Task: estimate the r2SCAN result for ordered Mg0.5Hg0.5PbSe2 [I-42m].
Answer: highest Gamma-point phonon wavenumber of the calculated cell 253.2 cm⁻¹

Task: estimate the HISS+SOC result for SrCuBiSe3 [P21/m].
Answer: calculated Eg (direct) 1.154 eV

Task: estimate the SCAN+rVV10 result for cobalt at the manganese position (Co_Mn) in Mn4 Mo1 V1 [F-43m] (1 in 16) (remark: doubtful: it includes the strain energy of another functional's geometry).
Answer: ΔE_sub -0.1 eV

Task: estimate the PET-OMat-S (machine-learned potential) result for Fe4 Ni5 Pd4 [I4/m].
Answer: VRH shear modulus G 61.72 GPa, Young's modulus (Voigt–Reuss–Hill average) 165.1 GPa, C11 234.6 GPa, C12 128.2 GPa, C13 149.3 GPa and C33 201.2 GPa